Simulation summary

r²SCAN gives Hf4PdC3 [P63/mmc] a net magnetic moment μ of 0.00 μB per atom. In the lab, Fe3PtN (Pm-3m) shows a saturation moment per atom of 1.58 μB (fcc). r²SCAN predicts that gamma′-Fe₃PtN has a net magnetic moment μ of 1.75 μB per atom. r²SCAN+rVV10 predicts that AuHg₈As₁₅ [Cm, monoclinic] has a net magnetic moment μ of 0.00 μB per atom. r²SCAN predicts that Nb₅W₃ [P4/mmm, tetragonal] has a net magnetic moment μ of 0.00 μB per atom. r²SCAN predicts that BiCu₃S₄ [I-42m, tetragonal] has a net magnetic moment μ of 0.00 μB per atom. r²SCAN gives Nd4Zr3TiO14 [R-3m] (remark: 4f moments left out) a net magnetic moment μ of 0.00 μB per atom. r²SCAN predicts that CrBe₁₅Si₁₆As₃₂ [I-4, tetragonal] has a net magnetic moment μ of 0.06 μB per atom. PBEsol gives cubic BaMoO₃ a net magnetic moment μ of 0.00 μB per atom. r²SCAN+rVV10 gives YMg3Ni [P21/m] a net magnetic moment μ of 0.00 μB per atom. r²SCAN gives CaRh₂B₂ [I4/mmm, tetragonal] a net magnetic moment μ of 0.00 μB per atom. r²SCAN+rVV10 gives CdSnAsP [I2₁2₁2₁, orthorhombic] a net magnetic moment μ of 0.00 μB per atom. r²SCAN predicts that V2WMo [Fm-3m] has a net magnetic moment μ of 0.00 μB per atom. r²SCAN+U+rVV10 predicts that LiMnI3 [C2/m] has a net magnetic moment μ of 0.00 μB per atom. r²SCAN gives Pb₂(PO₄)I [P2₁/c, monoclinic] a net magnetic moment μ of 0.00 μB per atom. r²SCAN gives MnAl2 [Immm] a net magnetic moment μ of 0.00 μB per atom. r²SCAN+rVV10 gives Zn2SiS4 [I-4] a net magnetic moment μ of 0.00 μB per atom. HSE06 predicts that Sc₃CrO₆ [R-3, rhombohedral] (remark: the magnetic order is undecided) has a net magnetic moment μ of 0.00 μB per atom. r²SCAN+rVV10 gives HfZrO₄ [P2₁/c, monoclinic] a net magnetic moment μ of 0.00 μB per atom. r²SCAN predicts that CuAlSiO₄ [I-4, tetragonal] has a net magnetic moment μ of 0.00 μB per atom. r²SCAN gives Cu₁₆Fe₈SnSi₇Se₃₂ [C2, monoclinic] a net magnetic moment μ of 0.00 μB per atom. r²SCAN predicts that NdCo₂As₂ [I4/mmm, tetragonal] (remark: 4f moments left out; the magnetic order is undecided) has a net magnetic moment μ of 0.37 μB per atom. r²SCAN+U predicts that Ba3NiO4 [R-3] has a net magnetic moment μ of 0.00 μB per atom. r²SCAN gives Y₂CuSi₃ [Fmmm, orthorhombic] a net magnetic moment μ of 0.00 μB per atom. r²SCAN gives CuBSeS [I212121] a net magnetic moment μ of 0.00 μB per atom.